r2SCAN+rVV10 predicts that a free-standing (-111) slab of monoclinic (P21/c) ZrO₂ with 6 cation layers (bare, doped with 1 Si for Zr per 44 Å² cell, dopants in the outermost cation layer) (remark: not checked against measurements) has a mean effective coordination number of Si of 4.0, a mean bond length of Si of 1.641 Å, a mean Bader charge of Si of 3.20 e and a mean change in the bond vectors far from the dopants of 0.01 Å. r2SCAN+rVV10 predicts that a free-standing (101) film of 6 cation layers cut from tetragonal (P42/nmc) HfO2 (indexed on a 3.6 × 3.6 × 5.2 Å cell, 1×2 cell, bare, doped with 1 Si for Hf per 89 Å² cell, dopants in the outermost cation layer) (remark: not checked against measurements; the doped film is only metastable) has a mean effective coordination number of Si of 3.9, a mean bond length of Si of 1.646 Å, a mean Bader charge of Si of 3.19 e and a mean change in the bond vectors far from the dopants of 0.15 Å. r2SCAN+rVV10 predicts that a free-standing (101) slab of tetragonal (P42/nmc) Hf₀.₅Zr₀.₅O₂ with 6 cation layers (indexed on a 3.6 × 3.6 × 5.2 Å cell, Hf and Zr in alternate planes, bare, doped with 1 Si for Hf per 45 Å² cell, dopants in the second cation layer) (remark: not checked against measurements) has a mean effective coordination number of Si of 4.0, a mean bond length of Si of 1.679 Å, a mean Bader charge of Si of 3.21 e and a mean change in the bond vectors far from the dopants of 0.04 Å.